crystal, space group, system, functional, remark, work function Φ [eV]
Au6In3Sb2 (gold indium antimonide), "P21/c, No. 14", "(001) face, 9.8 Å film", HISS, "doubtful: the cells may differ in a second way, such as a distortion that only some of them made, so their differences needn't come from the stated change", 4.61
Au6CuAl2, Fmmm, "(010) surface, 11.2 Å film", HSEsol, -, 4.69
Ba2ScO4, I4/mmm, "(001) surface, 19.8 Å film", OFR2, -, 4.02
TiNiAl2, Cmcm, "(001) surface, 15.6 Å film", DFT-LDA, -, 4.20
WAlO4, Cmmm, "(100) surface, 12.7 Å film", r²SCAN, -, 7.24
Fe2CoNi3 intermetallic, "Cmmm, No. 65", "(010) face, 15.7 Å film", r²SCAN, -, 4.70
NiCu3 intermetallic, "P4/mmm, No. 123", "(110) face, 7.1 Å film", HISS, doubtful, 4.42
Ti2Ta intermetallic, "P6/mmm, No. 191", "(10-11) face, 11.3 Å film", GGA-PBEsol, doubtful: a label or description may not fit the structure that was computed, 4.58
Ti5CN4 (001) surface, "I4/mmm, No. 139", 10.6 Å film, DFT-LDA, -, 2.99
BaMg2Au, Cmcm, "(001) surface, 8.4 Å film", r2SCAN+SOC, -, 3.15
Sc5Ru4Au intermetallic, "P4/mmm, No. 123", "(101) face, 9.4 Å film", r²SCAN, -, 3.38
Ta3W2Mo3 intermetallic, "Immm, No. 71", "(010) face, 9.0 Å film", DFT-LDA, -, 4.55